According to HSE03, B₂AsSb in P-4m2 has a calculated electronic band gap of 1.28 eV.